First-principles data

the protolytic elimination of HN(CH3)2 from SiH3N(CH3)2 + (CH3)3CNH2 to form SiH3NHC(CH3)3 in the gas phase was studied in CCSD(T)//ωB97X-D3(BJ), where its molar reaction enthalpy Δ_rH at T = 298 K equals 2.5 kJ/mol. Within r2SCAN-D4//ωB97X-D3(BJ), the gas-phase ligand exchange YCp3 + Al(CH3)3 → Y(CH3)Cp2 + Al(CH3)2Cp (remark: not checked against measurements) is found to have a molar reaction enthalpy Δ_rH at T = 298 K of 115.5 kJ/mol. the gas-phase reaction (MeCp)Rh(1,3-chd) + PH3 → Rh(PH2)(1,3-chd) + MeCpH (MeCpH: 1-methylcyclopentadiene, chd: 1,3-cyclohexadiene) was studied in PBE0-D3(BJ)//ωB97X-D3(BJ) (remark: the same calculation in ωB97M-V missed its lab check on transition metals' reaction enthalpies), where its molar reaction enthalpy Δ_rH at T = 298 K equals 163.6 kJ/mol. the protolytic elimination of HF from WOF4 + HBr to form WOBrF3 in the gas phase was studied in ωB97M-V//ωB97X-D3(BJ) (remark: this method missed its lab check on transition metals' reaction enthalpies), where its molar reaction enthalpy Δ_rH at T = 298 K equals 32.0 kJ/mol, its Gibbs free energy of the products relative to the reactants at 100 °C and 1 bar equals 28.8 kJ/mol, its Gibbs free energy of the products relative to the reactants at 200 °C and 1 bar equals 28.0 kJ/mol, its Gibbs free energy of the products relative to the reactants at 300 °C and 1 bar equals 27.2 kJ/mol and its Gibbs free energy of the products relative to the reactants at 400 °C and 1 bar equals 26.4 kJ/mol. the gas-phase insertion SiH(CH3)3 + GeH2 → CH3Si(CH3)2GeH3 was studied in r2SCAN-D4//ωB97X-D3(BJ), where its molar reaction enthalpy Δ_rH at T = 298 K equals -191.8 kJ/mol. Within PW6B95-D3(BJ)//ωB97X-D3(BJ), the gas-phase ligand exchange In(C2H5)2F + Zn(C2H5)2 → In(C2H5)3 + Zn(C2H5)F (remark: not checked against measurements) is found to have a molar reaction enthalpy Δ_rH at T = 298 K of 10.0 kJ/mol. Within PW6B95-D3(BJ)//ωB97X-D3(BJ), the gas-phase addition Mo((CH3)3CN)2Cl2 + SiH4 → Mo((CH3)3CNH)((CH3)3CN)(SiH3)Cl2 (remark: not checked against measurements) is found to have a molar reaction enthalpy Δ_rH at T = 298 K of -13.4 kJ/mol. the gas-phase protolysis In(CH3)2(NH2) + NH3 → In(CH3)(NH2)2 + CH4 was studied in r2SCAN-D4//ωB97X-D3(BJ), where its molar reaction enthalpy Δ_rH at T = 298 K equals -33.4 kJ/mol.